Computed values

Q: What does optB86b-vdW give for Hf2Zr2CN3 (C2/m) (2 + 2 superlattice)?
A: The formation energy is -1.79 eV atom⁻¹.

Q: What does r²SCAN give for TaSnSe2S2 (Pm) (1 + 1 superlattice) (remark: doubtful: it includes the strain energy of another functional's geometry)?
A: The formation energy is -0.73 eV atom⁻¹.